Calculated properties

Calculations on CsCl-type TbSb with r2SCAN yield a redness a* less yellowness b* of 0.6.

With r2SCAN, we obtain for Ca2Cu3Ga6 (R-3c, No. 167) a redness a* less yellowness b* of 1.8.

Calculations on Tb4Zn3Al (Im-3m, No. 229) with r2SCAN yield a redness a* less yellowness b* of -1.2.

Calculations on AuCu3-type ThSn3 (Pm-3m) with r2SCAN+rVV10 yield a redness a* less yellowness b* of -2.9.

Calculations on NdNiGa2 (Cmmm) with r2SCAN+rVV10 yield a redness a* less yellowness b* of -5.1.

Calculations on CoRu6Si (P4/mmm) with r2SCAN yield a redness a* less yellowness b* of -2.0.

Calculations on Cr2Mn3Ga (P-3m1, No. 164) with r2SCAN yield a redness a* less yellowness b* of 13.3.

Calculations on PrRe4Si2 (Cmmm) (wavelength: 633, thickness: 10) with PBEsol yield a redness a* less yellowness b* of 7.2.